First-principles data

## pseudomorphic Al0.25Ga0.75N/GaN(0001), Ga atom (bonded to 3 N at 1.97 to 2.08 Å and 1 Ga at 2.67 Å; 1.8 Å from the defect's centre; 0.9 Å into the GaN from the interface at the Ga face (0001) of GaN) at an N vacancy (charge -1; 1.6 Å into the GaN from the interface at the Ga face (0001) of GaN) in a stack
r²SCAN ΔSCF on HSE06 geometries results
remark: atoms' shifts narrowly missed their lab check; one small model of the interface; the alloy is an ordered stand-in
core-level Ga 2p binding-energy shift (relative to the mean line inside the GaN without the defect): -0.79 eV

## amorphous Ga2O3, Ga atom (with a share of the trapped electrons; neighbours O at 1.81, 1.92 and 1.95 Å; nearest metal Ga at 2.45 Å; 4.79 Å from the defect) at interstitial H (charge -1; as a hydroxyl; nearest metals Ga at 2.4 Å, Ga at 2.5 Å, Ga at 2.7 Å, Ga at 2.9 Å and Ga at 3.2 Å)
LAK ΔSCF on r²SCAN geometries results
remark: not checked against measurements; a learned potential made the glass; metals trap two of the electrons; includes a lasting rearrangement of the glass; without the cell's charged background, about 0.2 eV higher per unit of positive charge
core-level Ga 2p binding-energy shift (relative to its element's mean in the defect-free film): -0.94 eV

## amorphous Ga-Zn oxide (Ga:Zn = 5:1), Ga atom (with a share of the trapped electrons; neighbours O at 1.86, 1.90 and 1.95 Å; nearest metal Ga at 2.46 Å; 1.48 Å from the defect) at an O vacancy with one H 2.1 Å away (charge -1; as H on metal; the missing O was bonded to 3 Ga; the metals nearest to the vacant site are Ga at 1.5 Å, Ga at 1.7 Å, Ga at 2.5 Å, Ga at 3.5 Å and Zn at 3.5 Å)
r²SCAN ΔSCF results
remark: not checked against measurements; a learned potential made the glass; metals trap two of the electrons; without the cell's charged background, about 0.2 eV higher per unit of positive charge
core-level Ga 2p binding-energy shift (relative to its element's mean in the defect-free film): -0.60 eV

## amorphous In-Ga-O with In:Ga = 1:5, Ga atom (neighbours O at 1.85, 1.85 and 1.95 Å; H at 1.54 Å; nearest metal In at 2.95 Å; 1.54 Å from the defect) at an O vacancy holding one H (charge -1; as H on metal; the missing O was bonded to 1 In and 2 Ga; nearest metals In at 1.8 Å, Ga at 2.0 Å, Ga at 2.2 Å, Ga at 3.3 Å and Ga at 3.5 Å)
r²SCAN ΔSCF results
remark: not checked against measurements; a learned potential made the glass; metals trap two of the electrons, and in HSE06 such forms are almost never as stable as charge +1; without the cell's charged background, about 0.2 eV higher per unit of positive charge
core-level Ga 2p binding-energy shift (relative to its element's mean in the defect-free film): -0.40 eV

## SiO2 on GaN(1-100), Ga atom (bonded to 3 N at 1.99 to 2.02 Å; 0.0 Å from the defect's centre; 0.6 Å into the GaN from the interface) at a Ga dangling bond (backed by three N) (charge 0; spin moment 1 μB; 0.6 Å into the GaN from the interface) in a stack
HSE06 ΔSCF results
remark: atoms' shifts narrowly missed their lab check; one small model of the interface; the mean of any spin-split line
core-level Ga 2p binding-energy shift (relative to the mean line inside the GaN without the defect): -0.22 eV

## amorphous In-Ga-O with In:Ga = 2:1, Ga atom (with a share of the trapped electrons; neighbours O at 1.80, 1.85 and 1.86 Å; nearest metal In at 2.63 Å; 3.66 Å from the defect) at interstitial H (charge -1; as a hydroxyl; nearest metals In at 2.6 Å, In at 2.6 Å, In at 2.6 Å, Ga at 2.8 Å and In at 2.9 Å)
LAK ΔSCF on r²SCAN geometries results
remark: not checked against measurements; a learned potential made the glass; it may ionize in a larger cell; metals trap two of the electrons, and in HSE06 such forms are almost never as stable as charge +1; without the cell's charged background, about 0.2 eV higher per unit of positive charge
core-level Ga 2p binding-energy shift (relative to its element's mean in the defect-free film): -0.64 eV